First-principles data

Sb3Te3Y4 [P4mm] | r²SCAN+rVV10 | E_f: -1.4 eV per atom
N5Ti3 [P4/nmm] | r2SCAN meta-GGA | E_f: -1.4 eV per atom
Bi12Br4LaSr15 [P2] | r²SCAN+rVV10 | E_f: -1.3 eV per atom
M-NbO4Y | HSE06 hybrid DFT | E_f: -3.3 eV per atom
Au6Sn5 [C2/c] | r2SCAN meta-GGA | E_f: -0.1 eV per atom
IrLi2 [P6/mmm] | r²SCAN+rVV10 | E_f: -0.2 eV per atom
NNbO [Pbca] | r²SCAN+rVV10 | E_f: -2.0 eV per atom
chalcopyrite P2SiZn [I-42d] | r²SCAN+rVV10 | E_f: -0.4 eV per atom; vs measured: formation enthalpy = -123.9 kJ/mol